First-principles data

Within hybrid DFT (HSE06), KMg$_{2}$Zn$_{2}$Bi$_{3}$ in R$\bar{3}$m (remark: doubtful: it includes the strain energy of another functional's geometry) is found to have an energy of mixing from KMg4Bi3 and KZn4Bi3 in the R-3m structure of -28.66 meV/atom.